First-principles data

CdI2-type VBr$_2$, 2D sheet, layer count 4 / GW (G0W0 from r2SCAN) (remark: not the ground state) / calculated E$_{gap}$: 4.06 eV
Sc3GeTe2 [C2/c] / PBEsol / V/N: 23.1 Å³/atom
Ag$_4$Hg$_2$SeSI$_4$ [No. 8] / PET-OMat-S (machine-learned potential) / bulk modulus: 18 GPa
Zr4PtGa [P4/mcc] / OFR2 / average DOS within approximately ±0.4 eV of the Fermi level: 1.222 states/eV per atom
Ni2AuInSb [P3m1], (11-20) surface, 8.5 Å film / HSE06 / calculated E$_{gap}$: 0.00 eV
Nb$_6$CS$_7$ [No. 6], widely separated impurity pair / MACE-MPA-0 (machine-learned potential) / pair interaction energy (negative = attractive): -0.315 eV
AgGaAl$_5$ [No. 123] / PBEsol / average DOS within approximately ±0.4 eV of the Fermi level: 0.393 states/eV per atom
Sr2PdNi3Ge4 [C222], As substituting for Ge (site 1 of 3), 1 in 12 / rev-vdW-DF2 / average DOS within approximately ±0.4 eV of the Fermi level: 0.574 states/eV per atom